DFT results

compound; symmetry; functional; result
LaCuAl6; P4/mmm; PET-OMAD-S (machine-learned potential); volume per atom 18.7 Å³/atom
Mg2PdPtH8; C2/m; r²SCAN; Mg-site bond length averaged over the 12 nearest neighbours 2.457 Å
AgRu2; P6_3/mmc; GGA-PBEsol; E_form 0.30 eV/atom
Ti4C2GeSn; P-6m2; SevenNet-l3i5 (machine-learned potential); "isotropic shear modulus μ (Hill approximation) 63.48 GPa; Hill-averaged Young's modulus 164.0 GPa; stiffness matrix element C11 231.1 GPa; stiffness matrix element C12 91.89 GPa; stiffness matrix element C13 80.14 GPa; stiffness matrix element C33 216.2 GPa"